At the r²SCAN+rVV10 level, FeP3N6 (P43212) shows a largest atom-resolved magnetic moment of 3.58 Bohr magnetons, a volume magnetization μ0M of 0.00 T and an energy by which FM order is favored over the best competing order of -47 meV per magnetic atom.
According to r²SCAN, a (101) slab of Ca3LaNi2Co2N4 (P-4) has a specific surface energy of 1.50 J m-2.
At the r²SCAN level, Ba4MgZnIr2O12 (P21/m) shows a modulus of rigidity (G) of 52 GPa and a tensile modulus of 137 GPa.
At the r²SCAN level, FeB-type TiB shows an energy release (−ΔE) on reactive uptake of H2 of 1.44 eV per molecule and a gravimetric H2 uptake in the first step of 0.86 %.
According to optB86b-vdW, Zn2ScGaS5 (R3m) has a magnetic moment per atom of 0.00 Bohr magnetons per atom.
At the r²SCAN level, CaZnUO5 (I4/mmm) shows a volume of 15.5 Å³/atom.
At the r²SCAN level, BaSrHf2N4 (P4/nmm) shows a volume of 17.3 Å³/atom.
According to r²SCAN, Sc2MoN (P4mm) has a density ρ of 5.39 g/cc, an energy above the convex hull of competing phases of 30 meV/atom, a cohesive energy (E_coh) of 5.69 eV per atom and an electronic DOS g(EF) of 0.42 per eV per atom.